* La₃Sc [Imm2, No. 44], -1.2% [010] uniaxial strain: LDA mean Fermi velocity 1.943 10⁵ m/s
* sc As: PBEsol (remark: doubtful) mean Fermi velocity 15.79 10⁵ m/s
* CdAl [R3̄m, No. 166]: LDA (remark: doubtful) mean Fermi velocity 13.59 10⁵ m/s
* LiPt [Pm3̄m, No. 221]: WC (remark: doubtful) mean Fermi velocity 9.491 10⁵ m/s
* MnIrIn2 [Fm-3m], at 3 GPa: PBE mean Fermi velocity 4.483 10⁵ m/s, largest spin moment on one atom 3.681 μB
* TaMoCN [P3m1]: PBEsol (remark: doubtful) mean Fermi velocity 3.655 10⁵ m/s
* omega-Nb: PBE mean Fermi velocity 4.501 10⁵ m/s
* B2 CdAg: PBE (remark: doubtful) mean Fermi velocity 14.39 10⁵ m/s
* Nb₂CN [P4/mmm, No. 123], applied [110]–[001] shear of +1.5%: PBEsol mean Fermi velocity 7.957 10⁵ m/s, energy relative to the unstrained cell 1.084 meV/atom, shear stress 2.167 GPa
* VMn [Pm3̄m, No. 221], applied [001]–[110] shear of +3.6%: WC mean Fermi velocity 4.942 10⁵ m/s, energy relative to the unstrained cell 4.718 meV/atom, shear stress 3.555 GPa
* ZrN [P6₃/mmc, No. 194], -1% [0001] uniaxial strain: PBEsol (remark: doubtful) mean Fermi velocity 4.767 10⁵ m/s
* β-AlCo: PBEsol (remark: doubtful) mean Fermi velocity 2.957 10⁵ m/s, elastic constant C11 303.9 GPa